First-principles data

## InGaZnO4 quenched into the amorphous state at 3 K ps⁻¹, O atom (bonded to 1 Ga and 3 Zn; 3.24 Å from the defect) at an O vacancy (charge +2; the missing O was bonded to 2 Ga and 1 Zn; nearest metals Ga at 1.9 Å, Zn at 1.9 Å, Ga at 2.0 Å, Zn at 3.2 Å and Zn at 3.3 Å)
r2SCAN results
remark: not checked against measurements; a learned potential made the glass; without the cell's charged background, about 0.2 eV higher per unit of positive charge; with the core hole its sign may differ
initial-state chemical shift of the O 1s binding energy from its mean in the defect-free film: 0.38 eV
defect-induced initial-state shift in the O 1s binding energy of the same atom: -0.27 eV